Ir (iridium) in Fm-3m, #225, (111) cleavage with Bi replacing Ir atoms at the fracture plane, 3.91 Bi per nm² or 1 per 4 primitive cells of the plane, neutral cell, cut between atomic planes 2.22 Å apart by r2SCAN → traction (at a rigid opening of 0.25 Å) 26.5 GPa, traction (at a rigid opening of 0.45 Å) 30.1 GPa, traction (at a rigid opening of 0.65 Å) 27.5 GPa, traction (at a rigid opening of 0.9 Å) 21.7 GPa, traction (at a rigid opening of 1.4 Å) 11.4 GPa, traction (at a rigid opening of 2.2 Å) 3.41 GPa